Relaxed structures from a DFT study of an Al vacancy near the interface of pseudomorphic Al0.25Ga0.75N on GaN(0001)

They can include metastable forms and reference structures, such as a clean host or a free molecule. Learned potentials proposed many of the starting structures, and made any amorphous part.

A periodic cell (Al19Ga140N160, charge +3), relaxed in HSE06:
319
Lattice="12.7344 0 0 0 11.0283 0 0 0 25.7721" pbc="T T T"
N 0.002 1.848 0.72
N 3.188 1.846 0.668
N 9.549 1.846 0.669
N 6.369 1.851 0.711
N 1.593 4.602 0.719
N 4.781 4.601 0.712
N 7.955 4.601 0.712
N 11.144 4.601 0.718
N 0.002 7.36 0.674
N 3.186 7.364 0.718
N 6.369 7.362 0.673
N 9.55 7.363 0.719
N 1.595 10.117 0.718
N 4.775 10.121 0.714
N 7.961 10.12 0.716
N 11.142 10.116 0.721
Ga 1.599 0.93 1.348
Ga 4.772 0.932 1.35
Ga 11.137 0.93 1.349
Ga 3.186 3.678 1.348
Ga 9.55 3.677 1.348
Ga 1.588 6.445 1.35
Ga 4.782 6.444 1.348
Ga 7.954 6.443 1.349
Ga 11.148 6.444 1.349
Ga 6.368 9.195 1.348
Ga 7.964 0.932 1.35
Ga 0 3.684 1.362
Ga 6.368 3.684 1.364
Ga 0.001 9.192 1.35
Ga 3.185 9.2 1.361
Ga 9.55 9.199 1.362
N 1.591 0.925 3.3
N 4.772 0.925 3.301
N 7.956 0.925 3.302
N 11.136 0.924 3.3
N 3.182 3.678 3.299
N 6.364 3.679 3.309
N 9.546 3.677 3.3
N 12.73 3.68 3.307
N 1.587 6.439 3.3
N 4.774 6.437 3.299
N 7.954 6.436 3.3
N 11.14 6.438 3.299
N 3.182 9.195 3.307
N 6.364 9.193 3.3
N 9.546 9.194 3.309
N 12.731 9.192 3.3
Ga 3.181 1.841 3.94
Ga 6.364 1.841 3.941
Ga 9.546 1.842 3.942
Ga 12.73 1.841 3.935
Ga 1.589 4.599 3.934
Ga 4.771 4.599 3.938
Ga 7.956 4.599 3.939
Ga 11.137 4.6 3.936
Ga 3.18 7.355 3.934
Ga 6.364 7.356 3.938
Ga 9.547 7.354 3.936
Ga 12.73 7.356 3.939
Ga 1.587 10.113 3.934
Ga 4.773 10.114 3.938
Ga 7.955 10.114 3.939
Ga 11.139 10.113 3.936
N 3.178 1.836 5.897
N 6.361 1.837 5.901
N 9.542 1.837 5.9
N 12.726 1.837 5.892
N 1.583 4.595 5.89
N 4.769 4.595 5.896
N 7.951 4.594 5.898
N 11.133 4.595 5.893
N 3.176 7.351 5.89
N 6.361 7.352 5.893
N 9.543 7.351 5.894
N 12.725 7.351 5.894
N 1.583 10.108 5.891
N 4.769 10.11 5.897
N 7.952 10.11 5.899
N 11.135 10.108 5.894
Ga 1.581 0.917 6.516
Ga 4.768 0.918 6.525
Ga 7.951 0.918 6.528
Ga 11.136 0.916 6.52
Ga 3.173 3.677 6.516
Ga 6.359 3.675 6.526
Ga 9.544 3.676 6.521
Ga 12.725 3.676 6.52
Ga 1.583 6.432 6.518
Ga 4.768 6.435 6.519
Ga 7.952 6.433 6.521
Ga 11.134 6.432 6.524
Ga 3.174 9.188 6.517
Ga 6.36 9.187 6.521
Ga 9.545 9.187 6.522
Ga 12.726 9.188 6.52
N 1.577 0.913 8.478
N 4.766 0.913 8.498
N 7.947 0.914 8.504
N 11.131 0.912 8.485
N 3.168 3.673 8.477
N 6.356 3.67 8.501
N 9.54 3.672 8.486
N 12.719 3.672 8.485
N 1.579 6.429 8.479
N 4.765 6.432 8.481
N 7.949 6.427 8.485
N 11.129 6.427 8.488
N 3.17 9.185 8.481
N 6.358 9.18 8.486
N 9.541 9.18 8.49
N 12.722 9.185 8.482
Ga 3.162 1.837 9.089
Ga 6.355 1.833 9.11
Ga 9.548 1.838 9.1
Ga 12.722 1.833 9.102
Ga 1.576 4.594 9.101
Ga 4.753 4.597 9.095
Ga 7.954 4.595 9.103
Ga 11.13 4.591 9.111
Ga 3.168 7.345 9.102
Ga 6.358 7.341 9.108
Ga 9.538 7.341 9.114
Ga 12.722 7.347 9.103
Ga 1.577 10.104 9.101
Ga 4.763 10.093 9.095
Ga 7.949 10.094 9.101
Ga 11.133 10.102 9.106
N 3.156 1.833 11.056
N 6.351 1.828 11.133
N 9.547 1.837 11.077
N 12.718 1.829 11.071
N 1.573 4.59 11.066
N 4.745 4.599 11.062
N 7.952 4.591 11.079
N 11.118 4.586 11.084
N 3.165 7.34 11.068
N 6.361 7.335 11.079
N 9.531 7.331 11.09
N 12.717 7.343 11.068
N 1.573 10.102 11.07
N 4.763 10.084 11.07
N 7.947 10.088 11.079
N 11.129 10.099 11.077
Ga 4.715 0.886 11.632
Ga 7.984 0.889 11.642
Ga 6.34 3.719 11.643
Ga 1.569 0.909 11.688
Ga 11.137 0.906 11.693
Ga 3.158 3.672 11.69
Ga 9.533 3.672 11.71
Ga 12.719 3.67 11.681
Ga 1.572 6.425 11.695
Ga 4.755 6.434 11.701
Ga 7.943 6.417 11.722
Ga 11.134 6.425 11.7
Ga 3.157 9.171 11.68
Ga 6.354 9.166 11.694
Ga 9.546 9.168 11.689
Ga 12.722 9.175 11.694
N 3.154 3.627 13.646
N 6.324 3.681 13.646
N 12.709 3.667 13.64
N 3.165 9.183 13.641
N 1.603 0.926 13.662
N 4.712 0.911 13.667
N 7.982 0.916 13.686
N 11.095 0.919 13.669
N 9.512 3.633 13.71
N 1.545 6.441 13.666
N 7.906 6.392 13.728
N 11.156 6.44 13.675
N 4.79 6.452 13.657
N 6.357 9.137 13.678
N 12.721 9.145 13.668
N 9.534 9.163 13.657
Ga 6.34 1.829 13.818
Al 3.149 1.846 14.234
Ga 4.756 10.074 14.246
Al 9.554 1.829 14.25
Ga 12.72 1.835 14.252
Ga 7.899 4.533 14.315
Ga 1.571 4.588 14.271
Ga 4.718 4.602 14.326
Ga 11.132 4.591 14.266
Ga 3.166 7.339 14.271
Al 6.343 7.325 14.274
Ga 9.534 7.319 14.282
Al 12.722 7.342 14.26
Ga 1.575 10.101 14.265
Ga 7.947 10.073 14.257
Ga 11.133 10.088 14.266
N 3.152 1.856 16.144
N 9.583 1.831 16.162
N 12.721 1.882 16.224
N 1.518 4.577 16.233
N 11.162 4.578 16.236
N 4.663 4.656 16.196
N 6.355 7.347 16.182
N 12.717 7.349 16.164
N 3.152 7.411 16.233
N 1.609 10.107 16.237
N 4.743 10.082 16.226
N 7.984 10.065 16.234
N 11.101 10.072 16.238
N 9.52 7.331 16.253
N 7.854 4.457 16.43
Ga 1.543 0.928 16.838
Ga 11.201 0.886 16.846
Al 0 3.681 16.834
Ga 3.188 3.721 16.809
Ga 1.575 6.431 16.825
Ga 4.745 6.409 16.808
Al 9.574 9.127 16.838
Ga 0.001 9.167 16.841
Al 3.139 9.165 16.829
Ga 8.295 0.739 16.948
Ga 4.431 0.762 16.924
Ga 9.665 3.622 16.901
Ga 11.153 6.432 16.853
Ga 7.908 6.459 16.907
Ga 6.354 9.163 16.862
N 7.039 3.52 17.062
N 6.849 3.589 18.306
N 0.012 3.677 18.727
N 3.193 9.231 18.721
N 9.566 9.202 18.725
N 8.038 0.918 18.798
N 11.13 0.94 18.796
N 1.641 0.958 18.79
N 4.759 0.972 18.765
N 9.626 3.639 18.824
N 3.182 3.651 18.789
N 1.568 6.466 18.794
N 4.813 6.49 18.792
N 7.945 6.507 18.835
N 11.189 6.462 18.806
N 0.012 9.166 18.797
N 6.372 9.168 18.806
Ga 6.408 1.81 19.334
Ga 0.015 1.858 19.427
Al 3.172 1.873 19.429
Ga 1.552 4.615 19.415
Ga 11.207 4.617 19.442
Ga 8.108 4.693 19.425
Al 0.012 7.37 19.415
Ga 3.158 7.415 19.413
Al 6.37 7.372 19.439
Ga 9.592 7.392 19.439
Ga 1.596 10.128 19.419
Ga 4.779 10.094 19.438
Ga 7.984 10.065 19.448
Ga 11.155 10.111 19.424
Al 9.608 1.85 19.451
Ga 4.518 4.774 19.484
N 3.193 1.854 21.293
N 6.381 1.918 21.265
N 9.566 1.85 21.307
N 4.816 4.597 21.339
N 7.936 4.592 21.33
N 0.01 7.367 21.296
N 6.373 7.374 21.308
N 0.01 1.889 21.368
N 1.57 4.591 21.362
N 11.189 4.593 21.378
N 3.192 7.411 21.359
N 9.563 7.407 21.376
N 1.631 10.107 21.362
N 4.754 10.117 21.364
N 7.999 10.107 21.373
N 11.118 10.103 21.367
Ga 1.604 0.932 21.992
Ga 7.978 0.944 21.975
Ga 11.153 0.929 21.999
Ga 4.78 0.951 21.971
Al 0.01 3.688 21.996
Ga 3.172 3.67 22.001
Al 6.382 3.697 21.956
Ga 9.57 3.68 21.993
Ga 1.589 6.456 21.99
Ga 4.791 6.482 22.004
Ga 7.961 6.464 21.992
Ga 11.166 6.456 21.998
Ga 0.009 9.193 21.989
Al 3.185 9.212 21.989
Ga 6.375 9.202 22.002
Al 9.565 9.206 22
N 6.371 3.689 23.835
N 1.634 0.952 23.93
N 4.755 0.959 23.909
N 7.99 0.957 23.912
N 11.114 0.95 23.935
N 0.007 3.688 23.874
N 3.191 3.651 23.928
N 9.553 3.651 23.927
N 1.564 6.466 23.93
N 4.814 6.464 23.931
N 7.929 6.463 23.927
N 11.182 6.466 23.936
N 0.006 9.164 23.931
N 3.191 9.205 23.867
N 6.371 9.165 23.934
N 9.554 9.205 23.875
Ga 6.373 1.861 24.545
Ga 4.789 4.603 24.546
Ga 7.957 4.603 24.545
Ga 1.601 10.118 24.55
Ga 4.775 10.124 24.546
Ga 7.968 10.123 24.549
Al 3.191 1.848 24.552
Ga 0.006 1.855 24.553
Al 9.554 1.85 24.551
Ga 1.59 4.607 24.552
Ga 11.153 4.605 24.551
Al 0.005 7.365 24.558
Ga 3.185 7.373 24.552
Al 6.373 7.365 24.559
Ga 9.556 7.37 24.552
Ga 11.144 10.117 24.553

A periodic cell (Al19Ga140N160, charge +3), relaxed in HSE06:
319
Lattice="12.7344 0 0 0 11.0283 0 0 0 25.7721" pbc="T T T"
N 3.174 1.832 0.667
N 6.356 1.836 0.711
N 9.537 1.834 0.664
N 12.722 1.833 0.718
N 1.58 4.586 0.715
N 4.769 4.586 0.711
N 7.945 4.587 0.711
N 11.13 4.586 0.713
N 3.176 7.346 0.714
N 6.358 7.343 0.663
N 9.537 7.346 0.712
N 12.723 7.345 0.674
N 1.583 10.1 0.718
N 4.764 10.102 0.714
N 7.95 10.104 0.714
N 11.129 10.102 0.718
Ga 1.587 0.915 1.343
Ga 4.76 0.916 1.343
Ga 7.953 0.918 1.343
Ga 11.124 0.917 1.343
Ga 3.174 3.663 1.343
Ga 9.539 3.664 1.345
Ga 1.578 6.429 1.343
Ga 4.772 6.428 1.343
Ga 7.942 6.429 1.345
Ga 11.135 6.429 1.343
Ga 6.357 9.177 1.34
Ga 12.724 9.178 1.346
Ga 6.357 3.67 1.358
Ga 12.723 3.67 1.356
Ga 3.174 9.183 1.356
Ga 9.539 9.184 1.356
N 1.588 0.917 3.298
N 4.769 0.917 3.298
N 7.954 0.918 3.299
N 11.133 0.918 3.299
N 3.179 3.671 3.298
N 6.362 3.673 3.309
N 9.543 3.671 3.3
N 12.728 3.673 3.307
N 1.585 6.431 3.298
N 4.773 6.43 3.299
N 7.951 6.429 3.3
N 11.137 6.43 3.3
N 3.179 9.186 3.306
N 6.361 9.183 3.297
N 9.544 9.186 3.307
N 12.729 9.185 3.301
Ga 3.178 1.834 3.935
Ga 6.361 1.834 3.934
Ga 9.545 1.835 3.937
Ga 12.73 1.833 3.931
Ga 1.588 4.593 3.931
Ga 4.769 4.592 3.934
Ga 7.955 4.593 3.937
Ga 11.136 4.592 3.934
Ga 3.179 7.348 3.932
Ga 6.362 7.349 3.938
Ga 9.545 7.348 3.934
Ga 12.73 7.349 3.935
Ga 1.587 10.107 3.933
Ga 4.771 10.106 3.932
Ga 7.952 10.106 3.93
Ga 11.138 10.107 3.931
N 0.001 1.836 5.894
N 3.183 1.837 5.894
N 6.365 1.838 5.898
N 9.55 1.839 5.899
N 1.593 4.595 5.893
N 4.776 4.594 5.898
N 7.959 4.596 5.903
N 11.142 4.594 5.898
N 0.002 7.351 5.895
N 3.184 7.352 5.893
N 6.368 7.352 5.901
N 9.549 7.352 5.899
N 1.593 10.109 5.895
N 4.775 10.108 5.894
N 7.957 10.109 5.893
N 11.143 10.109 5.893
Ga 1.593 0.918 6.521
Ga 4.772 0.917 6.519
Ga 7.958 0.917 6.516
Ga 11.145 0.918 6.517
Ga 0.004 3.675 6.517
Ga 3.182 3.674 6.518
Ga 6.367 3.676 6.523
Ga 9.552 3.676 6.523
Ga 1.594 6.432 6.52
Ga 4.773 6.434 6.518
Ga 7.959 6.434 6.524
Ga 11.145 6.434 6.515
Ga 0.001 9.19 6.518
Ga 3.184 9.189 6.521
Ga 6.366 9.193 6.521
Ga 9.55 9.193 6.517
N 1.599 0.921 8.489
N 4.776 0.92 8.487
N 7.961 0.919 8.485
N 11.149 0.921 8.485
N 0.011 3.677 8.487
N 3.188 3.675 8.485
N 6.374 3.679 8.504
N 9.556 3.678 8.502
N 1.601 6.433 8.488
N 4.778 6.436 8.486
N 7.962 6.438 8.504
N 11.15 6.438 8.483
N 0.006 9.193 8.484
N 3.189 9.19 8.492
N 6.369 9.197 8.492
N 9.553 9.199 8.488
Ga 0.008 1.838 9.105
Ga 3.188 1.84 9.112
Ga 6.368 1.829 9.096
Ga 9.555 1.829 9.095
Ga 1.603 4.597 9.11
Ga 4.77 4.601 9.097
Ga 7.967 4.6 9.103
Ga 11.16 4.602 9.093
Ga 0.012 7.356 9.101
Ga 3.189 7.354 9.113
Ga 6.36 7.361 9.099
Ga 9.565 7.363 9.093
Ga 1.597 10.111 9.108
Ga 4.776 10.115 9.114
Ga 7.96 10.114 9.11
Ga 11.152 10.112 9.103
N 0.01 1.839 11.077
N 3.194 1.844 11.089
N 6.369 1.83 11.073
N 9.555 1.827 11.076
N 1.615 4.599 11.086
N 4.773 4.604 11.073
N 7.976 4.606 11.131
N 11.17 4.607 11.072
N 3.201 7.349 11.09
N 0.017 7.355 11.07
N 6.36 7.365 11.08
N 9.572 7.371 11.073
N 1.601 10.111 11.079
N 4.78 10.122 11.091
N 7.959 10.124 11.089
N 11.157 10.115 11.076
Ga 6.34 3.661 11.623
Ga 9.608 3.657 11.631
Ga 7.969 6.492 11.633
Ga 1.602 0.918 11.7
Ga 4.777 0.925 11.718
Ga 7.955 0.93 11.711
Ga 11.159 0.918 11.694
Ga 0.029 3.676 11.685
Ga 3.196 3.676 11.717
Ga 1.603 6.438 11.703
Ga 4.781 6.428 11.716
Ga 11.165 6.447 11.687
Ga 0.013 9.19 11.696
Ga 3.19 9.191 11.697
Ga 6.367 9.205 11.704
Ga 9.561 9.214 11.685
N 6.389 3.687 13.625
N 1.629 0.932 13.672
N 11.115 0.947 13.671
N 4.771 0.963 13.713
N 7.965 0.975 13.714
N 3.23 3.646 13.711
N 9.591 3.647 13.669
N 0.029 3.68 13.651
N 4.83 6.414 13.717
N 1.581 6.451 13.678
N 7.949 6.482 13.672
N 11.185 6.463 13.669
N 0.007 9.157 13.669
N 3.201 9.184 13.661
N 6.372 9.162 13.683
N 9.547 9.217 13.653
Ga 7.993 4.615 13.805
Al 9.557 1.837 14.249
Ga 0.012 1.839 14.272
Al 3.179 1.833 14.278
Ga 6.36 1.905 14.324
Ga 1.624 4.6 14.28
Ga 4.835 4.559 14.326
Ga 11.189 4.615 14.25
Ga 3.202 7.344 14.288
Al 0.024 7.359 14.263
Al 6.367 7.364 14.254
Ga 9.584 7.385 14.251
Ga 1.602 10.102 14.279
Ga 4.777 10.122 14.281
Ga 7.953 10.133 14.282
Ga 11.158 10.117 14.262
N 3.133 1.81 16.17
N 9.536 1.847 16.153
N 12.725 1.875 16.239
N 1.624 4.572 16.244
N 11.213 4.601 16.222
N 0.019 7.339 16.165
N 6.367 7.36 16.159
N 9.575 7.428 16.224
N 1.628 10.06 16.24
N 4.741 10.13 16.245
N 11.125 10.094 16.227
N 3.247 7.328 16.253
N 7.957 10.174 16.253
N 6.25 2.144 16.385
N 4.992 4.344 16.386
Al 0.074 3.671 16.842
Al 3.193 9.165 16.847
Al 9.557 9.273 16.842
Ga 1.572 0.884 16.856
Ga 11.169 0.884 16.852
Ga 4.691 0.952 16.888
Ga 7.93 1.021 16.885
Ga 9.892 3.494 16.947
Ga 3.187 3.593 16.888
N 6.219 3.589 16.907
Ga 1.61 6.428 16.857
Ga 4.842 6.377 16.887
Ga 11.179 6.461 16.863
Ga 0.011 9.165 16.85
Ga 6.334 9.255 16.862
Ga 7.963 6.823 16.951
N 6.261 3.613 18.437
N 12.704 3.668 18.723
N 3.167 9.165 18.73
N 9.526 9.184 18.721
N 1.588 0.915 18.803
N 4.689 0.906 18.816
N 7.959 0.942 18.804
N 11.08 0.932 18.792
N 3.133 3.604 18.817
N 9.529 3.629 18.774
N 1.545 6.437 18.802
N 4.801 6.423 18.807
N 7.909 6.441 18.777
N 11.161 6.448 18.799
N 6.35 9.137 18.798
N 12.713 9.141 18.798
Ga 7.891 4.556 19.298
Al 3.134 1.808 19.441
Ga 6.307 1.803 19.373
Al 9.525 1.805 19.436
Ga 12.713 1.834 19.426
Ga 1.554 4.583 19.432
Ga 4.717 4.562 19.372
Ga 11.155 4.607 19.444
Ga 3.161 7.345 19.424
Al 6.327 7.348 19.438
Al 12.73 7.349 19.422
Ga 9.568 7.366 19.443
Ga 1.58 10.085 19.424
Ga 4.734 10.077 19.434
Ga 7.944 10.094 19.424
Ga 11.125 10.094 19.425
N 3.155 1.82 21.307
N 9.53 1.829 21.293
N 6.34 1.878 21.312
N 4.796 4.551 21.313
N 7.88 4.55 21.256
N 6.351 7.341 21.295
N 12.716 7.34 21.297
N 12.71 1.864 21.366
N 1.536 4.565 21.369
N 11.149 4.567 21.366
N 3.17 7.372 21.363
N 9.529 7.377 21.364
N 1.606 10.074 21.367
N 4.727 10.075 21.369
N 7.971 10.084 21.36
N 11.089 10.08 21.363
Ga 1.573 0.905 21.994
Ga 4.743 0.913 21.978
Ga 7.938 0.919 21.973
Ga 11.116 0.912 21.991
Ga 3.162 3.651 21.977
Al 6.342 3.662 21.959
Ga 9.516 3.659 21.962
Al 12.714 3.661 21.992
Ga 1.566 6.427 21.99
Ga 4.764 6.417 21.974
Ga 7.928 6.412 21.961
Ga 11.137 6.432 21.995
Al 3.165 9.175 21.989
Ga 6.35 9.172 21.992
Al 9.53 9.185 21.988
Ga 12.717 9.169 21.99
N 6.353 3.668 23.841
N 1.608 0.928 23.933
N 4.73 0.931 23.92
N 7.971 0.933 23.914
N 11.089 0.93 23.93
N 3.171 3.629 23.92
N 9.525 3.632 23.905
N 12.715 3.667 23.87
N 1.542 6.444 23.931
N 4.796 6.437 23.915
N 7.91 6.433 23.904
N 11.161 6.444 23.931
N 6.353 9.139 23.929
N 12.717 9.142 23.931
N 3.169 9.179 23.87
N 9.533 9.181 23.867
Al 3.169 1.829 24.546
Ga 6.351 1.838 24.539
Al 9.531 1.832 24.542
Ga 12.717 1.834 24.548
Ga 1.572 4.583 24.543
Ga 4.767 4.581 24.539
Ga 7.935 4.581 24.541
Ga 11.127 4.582 24.54
Ga 3.171 7.346 24.542
Al 6.354 7.338 24.541
Ga 9.532 7.347 24.539
Ga 1.582 10.096 24.547
Ga 4.756 10.098 24.542
Ga 7.947 10.1 24.542
Ga 11.121 10.097 24.547
Al 12.72 7.344 24.555

A periodic cell (Al19Ga140N160, charge +2, net moment 1 μB), relaxed in HSE06:
319
Lattice="12.7344 0 0 0 11.0283 0 0 0 25.7721" pbc="T T T"
N 3.175 1.832 0.664
N 6.357 1.836 0.706
N 9.539 1.835 0.658
N 12.723 1.835 0.711
N 1.581 4.587 0.709
N 4.769 4.587 0.707
N 7.946 4.588 0.704
N 11.132 4.588 0.705
N 3.177 7.347 0.709
N 6.359 7.344 0.659
N 9.539 7.348 0.704
N 12.724 7.346 0.666
N 1.585 10.101 0.714
N 4.766 10.103 0.709
N 7.951 10.104 0.704
N 11.13 10.103 0.709
Ga 1.588 0.917 1.34
Ga 4.762 0.916 1.34
Ga 7.954 0.917 1.338
Ga 11.126 0.917 1.338
Ga 3.175 3.664 1.34
Ga 9.54 3.665 1.339
Ga 1.578 6.43 1.339
Ga 4.773 6.43 1.34
Ga 7.945 6.43 1.339
Ga 11.137 6.43 1.337
Ga 6.359 9.178 1.337
Ga 9.541 9.185 1.35
Ga 12.724 9.179 1.341
Ga 6.358 3.67 1.354
Ga 12.724 3.671 1.351
Ga 3.176 9.184 1.353
N 1.591 0.919 3.296
N 4.771 0.918 3.296
N 7.957 0.918 3.294
N 11.136 0.919 3.294
N 3.182 3.672 3.296
N 6.364 3.674 3.304
N 9.547 3.672 3.294
N 12.731 3.675 3.303
N 1.588 6.432 3.295
N 4.775 6.431 3.296
N 7.954 6.432 3.295
N 11.141 6.432 3.294
N 3.182 9.188 3.305
N 6.364 9.186 3.294
N 9.546 9.188 3.301
N 12.731 9.187 3.296
Ga 3.182 1.836 3.938
Ga 6.364 1.835 3.935
Ga 9.547 1.836 3.936
Ga 12.732 1.835 3.933
Ga 1.591 4.594 3.934
Ga 4.772 4.594 3.936
Ga 7.957 4.594 3.935
Ga 11.139 4.594 3.932
Ga 3.182 7.349 3.935
Ga 6.365 7.351 3.938
Ga 9.548 7.35 3.932
Ga 12.733 7.35 3.935
Ga 1.589 10.108 3.934
Ga 4.775 10.108 3.935
Ga 7.955 10.108 3.934
Ga 11.14 10.109 3.932
N 0.004 1.839 5.894
N 3.189 1.84 5.898
N 6.37 1.84 5.896
N 9.553 1.84 5.895
N 1.599 4.596 5.894
N 4.78 4.597 5.896
N 7.963 4.598 5.895
N 11.147 4.597 5.892
N 0.006 7.353 5.894
N 3.19 7.353 5.896
N 6.37 7.355 5.897
N 9.554 7.355 5.893
N 1.597 10.111 5.894
N 4.78 10.112 5.897
N 7.96 10.113 5.895
N 11.146 10.112 5.892
Ga 1.597 0.921 6.527
Ga 4.78 0.921 6.53
Ga 7.961 0.922 6.528
Ga 11.146 0.922 6.524
Ga 0.006 3.678 6.524
Ga 3.19 3.678 6.529
Ga 6.372 3.678 6.527
Ga 9.556 3.678 6.524
Ga 1.598 6.435 6.526
Ga 4.78 6.434 6.529
Ga 7.963 6.437 6.525
Ga 11.147 6.436 6.522
Ga 0.004 9.193 6.522
Ga 3.189 9.192 6.528
Ga 6.371 9.193 6.53
Ga 9.554 9.194 6.524
N 1.603 0.924 8.491
N 4.786 0.925 8.498
N 7.964 0.927 8.494
N 11.149 0.927 8.488
N 0.015 3.682 8.49
N 3.199 3.68 8.495
N 6.379 3.682 8.496
N 9.563 3.682 8.488
N 1.607 6.437 8.491
N 4.787 6.435 8.495
N 7.969 6.442 8.49
N 11.153 6.441 8.485
N 0.009 9.197 8.485
N 3.196 9.193 8.496
N 6.375 9.196 8.498
N 9.557 9.2 8.491
Ga 0.01 1.842 9.113
Ga 3.194 1.843 9.122
Ga 6.376 1.846 9.124
Ga 9.558 1.844 9.116
Ga 1.608 4.6 9.118
Ga 4.789 4.599 9.123
Ga 7.975 4.605 9.109
Ga 11.156 4.603 9.11
Ga 0.013 7.359 9.108
Ga 3.198 7.354 9.122
Ga 6.377 7.357 9.12
Ga 9.563 7.361 9.111
Ga 1.601 10.113 9.115
Ga 4.786 10.117 9.125
Ga 7.966 10.12 9.121
Ga 11.154 10.117 9.112
N 0.013 1.842 11.079
N 3.2 1.845 11.095
N 9.555 1.849 11.088
N 6.378 1.858 11.104
N 1.623 4.601 11.089
N 4.802 4.597 11.104
N 7.988 4.613 11.079
N 11.164 4.607 11.078
N 0.023 7.361 11.07
N 3.211 7.351 11.095
N 6.38 7.357 11.094
N 9.569 7.367 11.079
N 1.607 10.114 11.082
N 4.792 10.125 11.099
N 7.964 10.13 11.094
N 11.158 10.123 11.078
Ga 1.603 0.922 11.706
Ga 4.79 0.933 11.724
Ga 7.964 0.938 11.723
Ga 11.151 0.931 11.706
Ga 0.023 3.682 11.689
Ga 3.209 3.679 11.722
Ga 6.411 3.7 11.701
Ga 9.575 3.691 11.7
Ga 1.608 6.441 11.708
Ga 4.797 6.43 11.725
Ga 7.983 6.448 11.702
Ga 11.166 6.449 11.696
Ga 0.012 9.197 11.703
Ga 3.198 9.194 11.703
Ga 6.38 9.196 11.715
Ga 9.564 9.21 11.693
N 0.037 3.683 13.646
N 1.63 0.935 13.675
N 4.775 0.962 13.723
N 7.965 0.977 13.725
N 11.111 0.957 13.677
N 3.236 3.644 13.719
N 6.462 3.728 13.698
N 9.589 3.667 13.677
N 4.836 6.411 13.728
N 1.588 6.455 13.68
N 7.967 6.475 13.68
N 11.199 6.472 13.663
N 0.008 9.168 13.672
N 3.205 9.184 13.666
N 6.38 9.155 13.691
N 9.554 9.227 13.651
Ga 0.007 1.847 14.276
Al 3.179 1.83 14.28
Ga 6.363 1.921 14.296
Al 9.556 1.866 14.265
Ga 4.851 4.55 14.297
Ga 1.619 4.602 14.28
Ga 11.192 4.621 14.264
Ga 8.055 4.652 14.338
Ga 3.21 7.341 14.29
Al 6.396 7.349 14.27
Al 0.025 7.366 14.264
Ga 9.591 7.393 14.267
Ga 1.604 10.104 14.282
Ga 4.791 10.11 14.285
Ga 7.961 10.133 14.287
Ga 11.153 10.13 14.28
N 3.134 1.797 16.176
N 9.504 1.917 16.163
N 12.719 1.876 16.237
N 1.591 4.569 16.244
N 11.209 4.609 16.222
N 6.418 7.299 16.169
N 0.032 7.36 16.162
N 9.583 7.435 16.225
N 1.632 10.061 16.243
N 4.761 10.082 16.25
N 11.105 10.124 16.241
N 3.251 7.315 16.256
N 7.957 10.172 16.254
N 6.207 2.152 16.405
N 4.979 4.296 16.406
Ga 11.114 0.955 16.842
Al 0 3.675 16.837
Ga 9.534 3.781 16.764
Ga 8.043 6.38 16.767
Ga 11.177 6.466 16.829
Al 3.191 9.151 16.843
Al 9.543 9.232 16.836
Ga 12.725 9.185 16.844
Ga 1.547 0.882 16.853
Ga 4.659 0.879 16.887
Ga 7.971 1.004 16.886
Ga 3.112 3.579 16.887
Ga 1.6 6.429 16.853
Ga 4.865 6.407 16.889
Ga 6.384 9.171 16.853
N 5.947 3.427 17.009
N 6.188 3.567 18.394
N 9.508 3.641 18.728
N 12.704 3.664 18.724
N 7.911 6.42 18.73
N 3.165 9.161 18.728
N 9.527 9.189 18.722
N 1.586 0.914 18.802
N 4.685 0.894 18.812
N 7.959 0.939 18.803
N 11.075 0.94 18.79
N 3.126 3.601 18.813
N 1.544 6.437 18.802
N 4.8 6.421 18.807
N 11.162 6.449 18.783
N 6.354 9.13 18.797
N 12.711 9.145 18.796
Ga 7.97 4.604 19.336
Al 3.13 1.802 19.436
Ga 6.312 1.768 19.378
Al 9.528 1.842 19.394
Ga 12.703 1.835 19.414
Ga 1.535 4.584 19.424
Ga 4.691 4.578 19.378
Ga 11.129 4.594 19.39
Ga 3.158 7.343 19.418
Al 6.364 7.331 19.397
Al 12.718 7.348 19.407
Ga 9.546 7.357 19.388
Ga 1.575 10.083 19.416
Ga 4.743 10.056 19.424
Ga 7.95 10.087 19.413
Ga 11.118 10.103 19.407
N 3.155 1.819 21.304
N 9.527 1.835 21.272
N 6.337 1.876 21.309
N 4.794 4.549 21.31
N 7.876 4.549 21.275
N 11.143 4.565 21.339
N 6.355 7.337 21.273
N 12.716 7.341 21.289
N 9.525 7.375 21.338
N 12.71 1.864 21.36
N 1.535 4.564 21.365
N 3.17 7.371 21.361
N 1.607 10.073 21.364
N 4.727 10.072 21.364
N 7.97 10.085 21.354
N 11.089 10.082 21.355
Ga 1.569 0.904 21.985
Ga 4.741 0.907 21.972
Ga 7.947 0.919 21.959
Ga 11.111 0.913 21.972
Ga 3.156 3.649 21.972
Al 6.339 3.659 21.957
Ga 9.523 3.656 21.953
Al 12.706 3.664 21.974
Ga 1.563 6.427 21.98
Ga 4.771 6.421 21.961
Ga 7.93 6.421 21.953
Ga 11.13 6.428 21.966
Al 3.164 9.174 21.982
Ga 6.353 9.166 21.975
Al 9.532 9.179 21.967
Ga 12.713 9.17 21.976
N 6.351 3.666 23.838
N 1.608 0.929 23.928
N 4.729 0.93 23.916
N 7.972 0.933 23.905
N 11.088 0.931 23.919
N 3.171 3.629 23.916
N 9.526 3.632 23.9
N 12.714 3.668 23.859
N 1.543 6.444 23.925
N 4.797 6.437 23.908
N 7.91 6.434 23.9
N 11.16 6.444 23.914
N 6.354 9.137 23.919
N 12.717 9.143 23.924
N 3.17 9.179 23.865
N 9.534 9.179 23.853
Al 3.169 1.829 24.541
Ga 6.352 1.836 24.533
Al 9.532 1.832 24.534
Ga 12.715 1.835 24.536
Ga 1.57 4.583 24.534
Ga 4.766 4.582 24.533
Ga 7.936 4.582 24.531
Ga 11.127 4.585 24.529
Ga 3.172 7.346 24.534
Al 6.355 7.338 24.535
Ga 9.535 7.347 24.528
Al 12.718 7.344 24.543
Ga 1.581 10.095 24.54
Ga 4.758 10.095 24.535
Ga 7.949 10.099 24.529
Ga 11.121 10.098 24.533
